Simulation summary

1. RuAl (ruthenium aluminide) in Pm-3m, vacancy-mediated migration of zinc, Ru-site substitutional–vacancy pair, vacancy also on the Ru site: RPBE on r2SCAN geometries (remark: the same calculation in r2SCAN missed its lab check; an upper bound) extrinsic diffusion activation energy (fixed vacancy concentration) 2.01 eV